{"formula": "Mg4B15Ge", "sg": "Cm, #8", "case": "dopant pair: middle", "xc": "r2SCAN", "minimum Ge–Ge separation [Å]": 2.543}